{"compound": "In4GeS3", "space_group": "I4/mmm", "system": "pressure: 2 GPa", "method": "r²SCAN", "volume [Å³ per atom]": 21.5}